DFT results

an optimally tuned hybrid (PBE-based, with a spin-orbit correction) gives GaAlGeSiAs₂ in P3m1 a computed excess of the least direct gap over the band gap, by the optimally tuned hybrid of 0.00 eV.
an optimally tuned hybrid (PBE-based, with a spin-orbit correction) gives TlCu₃In₆SiTe₁₃ in P1 a computed excess of the least direct gap over the band gap, by the optimally tuned hybrid of 0.05 eV.
an optimally tuned hybrid (PBE-based, with a spin-orbit correction) gives B₂AsP in I4̄2d a computed excess of the least direct gap over the band gap, by the optimally tuned hybrid of 0.19 eV.
an optimally tuned hybrid (PBE-based, with a spin-orbit correction) predicts that Zn₄SeS₃ in P4̄3m has a computed excess of the least direct gap over the band gap, by the optimally tuned hybrid of 0.00 eV.
an optimally tuned hybrid (PBE-based) gives AlSi₃C₃N in R3m a computed excess of the least direct gap over the band gap, by the optimally tuned hybrid of 1.12 eV, a tuned share of exact exchange at short range of 25.2 % and a spread of the Wannier function that it's tuned on of 1.90 Å².
an optimally tuned hybrid (PBE-based) gives Mg₃V₂O₈ in R3̄m a computed excess of the least direct gap over the band gap, by the optimally tuned hybrid of 0.03 eV, a tuned share of exact exchange at short range of 22.4 % and a spread of the Wannier function that it's tuned on of 1.02 Å².
an optimally tuned hybrid (PBE-based, with a spin-orbit correction) gives 10H-ZnS in P6₃mc a computed excess of the least direct gap over the band gap, by the optimally tuned hybrid of 0.00 eV.
an optimally tuned hybrid (PBE-based) predicts that BeSiN₂ in P4̄m2 has a computed excess of the least direct gap over the band gap, by the optimally tuned hybrid of 0.21 eV, a tuned share of exact exchange at short range of 29.1 % and a spread of the Wannier function that it's tuned on of 1.22 Å².
an optimally tuned hybrid (PBE-based) gives BC2P in Pna21 a computed excess of the least direct gap over the band gap, by the optimally tuned hybrid of 0.45 eV, a tuned share of exact exchange at short range of 23.8 % and a spread of the Wannier function that it's tuned on of 1.78 Å².
an optimally tuned hybrid (PBE-based, with a spin-orbit correction) predicts that LuYO2(O2) in Cm has a computed excess of the least direct gap over the band gap, by the optimally tuned hybrid of 0.16 eV.
an optimally tuned hybrid (PBE-based, with a spin-orbit correction) gives Y₂Zr₂O₇ pyrochlore a computed excess of the least direct gap over the band gap, by the optimally tuned hybrid of 0.02 eV.
an optimally tuned hybrid (PBE-based, with a spin-orbit correction) gives AgCdZnAlTe4 in I-4 a computed excess of the least direct gap over the band gap, by the optimally tuned hybrid of 0.00 eV.
an optimally tuned hybrid (PBE-based, with a spin-orbit correction) predicts that Hf2Ru3Sb2 in R3m has a computed excess of the least direct gap over the band gap, by the optimally tuned hybrid of 0.02 eV.
an optimally tuned hybrid (PBE-based) gives 3C-SiC a computed excess of the least direct gap over the band gap, by the optimally tuned hybrid of 3.48 eV, a tuned share of exact exchange at short range of 24.1 % and a spread of the Wannier function that it's tuned on of 2.16 Å².